DFT results

Hf3Ga2 (P4/mbm)
functional: optB88-vdW
density of electronic states g(E) within roughly 0.2 eV on either side of the Fermi level: 1.062 states/eV per atom

Zr4RhPdP2 (Pm)
functional: LDA
density of electronic states g(E) within roughly 0.2 eV on either side of the Fermi level: 0.684 states/eV per atom

In2Cu3SnSb3 (Cm)
functional: TASK
density of electronic states g(E) within roughly 0.2 eV on either side of the Fermi level: 0.420 states/eV per atom

TaAg5Zn4 (P4/mmm)
functional: r²SCAN+rVV10
density of electronic states g(E) within roughly 0.2 eV on either side of the Fermi level: 0.352 states/eV per atom

SnAu2SbBi2 (Cm), pressure: 4 GPa
functional: optPBE-vdW
remark: doubtful: the k-mesh, or the interpolation on it, may be too coarse
density of electronic states g(E) within roughly 0.2 eV on either side of the Fermi level: 0.343 states/eV per atom

In4SeS2 (R-3m)
functional: r²SCAN+rVV10
remark: doubtful
density of electronic states g(E) within roughly 0.2 eV on either side of the Fermi level: 0.369 states/eV per atom

Ti2Cr2C3 (C2/m)
functional: PBEsol
density of electronic states g(E) within roughly 0.2 eV on either side of the Fermi level: 0.660 states/eV per atom

Cs2Cu2CrTe4 (C2/m)
functional: r2SCAN
density of electronic states g(E) within roughly 0.2 eV on either side of the Fermi level: 0.340 states/eV per atom
spin polarisation near the Fermi level: 10.15 %
max. atomic spin moment m_s: 3.352 Bohr magnetons

MgZrZn (P4/nmm), at the lattice parameters of MgZrAg
functional: HISS
density of electronic states g(E) within roughly 0.2 eV on either side of the Fermi level: 0.503 states/eV per atom

Hf2VWC4 (C2/m), on the lattice of Hf2NbWC4
functional: r2SCAN
density of electronic states g(E) within roughly 0.2 eV on either side of the Fermi level: 0.376 states/eV per atom

EuPtAl2 (R3m)
functional: PBEsol
remark: doubtful
density of electronic states g(E) within roughly 0.2 eV on either side of the Fermi level: 1.447 states/eV per atom

Co4Cu5Ni (P2/m), [100] axis strained uniaxially by +1.6%
functional: PBEsol
density of electronic states g(E) within roughly 0.2 eV on either side of the Fermi level: 1.099 states/eV per atom
spin polarisation near the Fermi level: -65.14 %
max. atomic spin moment m_s: 1.659 Bohr magnetons
strain energy per atom: 1.571 meV per atom
longitudinal stress in uniaxial tension (+) or compression (−): 3.199 GPa

CaInF6 (Fm-3m), -3% biaxial strain in the (001) plane
functional: BEEF-vdW
remark: doubtful: the average over energy may be far from the value at the Fermi level itself, and can even change the other way
density of electronic states g(E) within roughly 0.2 eV on either side of the Fermi level: 1.757 states/eV per atom

CaNi2AlSi (I-4m2), at the lattice parameters of CaNi2AlGa
functional: AM05
density of electronic states g(E) within roughly 0.2 eV on either side of the Fermi level: 0.585 states/eV per atom

V4NbGa3 (I4/mmm)
functional: r2SCAN
density of electronic states g(E) within roughly 0.2 eV on either side of the Fermi level: 1.195 states/eV per atom

Y3Au2Cd3 (P-62m)
functional: LDA
remark: doubtful
density of electronic states g(E) within roughly 0.2 eV on either side of the Fermi level: 0.829 states/eV per atom

Cs2RbRhO6 (Fm-3m)
functional: LDA
density of electronic states g(E) within roughly 0.2 eV on either side of the Fermi level: 1.245 states/eV per atom

Rb2Sc2Sb2S (I4/mmm)
functional: PBEsol
density of electronic states g(E) within roughly 0.2 eV on either side of the Fermi level: 0.266 states/eV per atom

RbSbV2O6 (I-42m), pressure: 3 GPa
functional: WC
density of electronic states g(E) within roughly 0.2 eV on either side of the Fermi level: 0.394 states/eV per atom
spin polarisation near the Fermi level: 73.94 %
max. atomic spin moment m_s: 0.975 Bohr magnetons

Ta4As5 (I4/m)
functional: r2SCAN
density of electronic states g(E) within roughly 0.2 eV on either side of the Fermi level: 0.473 states/eV per atom

Sr2ZrRuO6 (I4/m)
functional: r2SCAN
density of electronic states g(E) within roughly 0.2 eV on either side of the Fermi level: 0.277 states/eV per atom
spin polarisation near the Fermi level: -100 %
max. atomic spin moment m_s: 1.268 Bohr magnetons

Mn3Si (Pm-3n), without spin polarization
functional: LDA
density of electronic states g(E) within roughly 0.2 eV on either side of the Fermi level: 1.734 states/eV per atom

Sr4PdAu3 (Pmm2)
functional: HSE06
density of electronic states g(E) within roughly 0.2 eV on either side of the Fermi level: 0.386 states/eV per atom

CrPd3 (I4/mmm), -1.6% equibiaxial strain in (001)
functional: PBEsol+SOC
density of electronic states g(E) within roughly 0.2 eV on either side of the Fermi level: 1.275 states/eV per atom
max. atomic spin moment m_s: 2.655 Bohr magnetons
largest single-atom μ_orb (magnitude): 0.032 Bohr magnetons

RuI3 (P63/mcm), +4.5% [0001]/[1-100] shear strain
functional: HSE06+D3(BJ)
remark: doubtful: the cells may be in different spin or electronic states, so their differences needn't come from the stated change
density of electronic states g(E) within roughly 0.2 eV on either side of the Fermi level: 0.154 states/eV per atom

Co2Al3 (P-3m1)
functional: PBEsol
density of electronic states g(E) within roughly 0.2 eV on either side of the Fermi level: 0.786 states/eV per atom

Mo2RhCo (P4/mmm)
functional: vdW-DF-cx
density of electronic states g(E) within roughly 0.2 eV on either side of the Fermi level: 0.574 states/eV per atom
average Fermi velocity: 5.807 10⁵ m/s

Ru3Pt (Imm2), +3% [100]/[010] shear strain
functional: r2SCAN
density of electronic states g(E) within roughly 0.2 eV on either side of the Fermi level: 1.037 states/eV per atom
average Fermi velocity: 3.982 10⁵ m/s
strain energy per atom: 4.469 meV per atom
shear stress σ_s: 3.449 GPa

Pd2NiSi4 (C2/m), [100] axis strained uniaxially by -0.8%
functional: r2SCAN
density of electronic states g(E) within roughly 0.2 eV on either side of the Fermi level: 0.324 states/eV per atom
strain energy per atom: 0.309 meV per atom
longitudinal stress in uniaxial tension (+) or compression (−): -0.777 GPa

MnAl (Pm-3m), [111] axis strained uniaxially by -1.5%
functional: PBEsol+SOC
density of electronic states g(E) within roughly 0.2 eV on either side of the Fermi level: 1.044 states/eV per atom
max. atomic spin moment m_s: 1.839 Bohr magnetons
largest single-atom μ_orb (magnitude): 0.035 Bohr magnetons
lab value: unstrained MnAl (τ, P4/mmm): ordered moment 1.94 μB (for Mn)

Sr2Cu3O5 (Cmmm), ε_biax = +2% in the (010) plane, all other strains zero
functional: PBEsol
density of electronic states g(E) within roughly 0.2 eV on either side of the Fermi level: 0.325 states/eV per atom
strain energy per atom: 7.170 meV per atom
average in-plane stress (tensile positive): 4.223 GPa

NiAu3In (I4mm), pressure: 5 GPa
functional: r2SCAN
density of electronic states g(E) within roughly 0.2 eV on either side of the Fermi level: 0.475 states/eV per atom